DFT results

polar orthorhombic (Pca21) ZrO2 with La on 3.12% of the cation sites and F on 1.56% of the anion sites, stress-free, one quasi-random Zr31LaO63F cell, single domain, axis 1 the long one and 3 along the polarization as counted from fluorite | DFT-LDA (remark: not checked against measurements) | stress-form piezoelectric constant (e33) -1.82 C m⁻² | stress-form piezoelectric constant (e31) -1.24 C m⁻² | stress-form piezoelectric constant (e32) -1.66 C m⁻² | stress-form piezoelectric constant (e15) -0.19 C m⁻² | stress-form piezoelectric constant (e24) 0.79 C m⁻²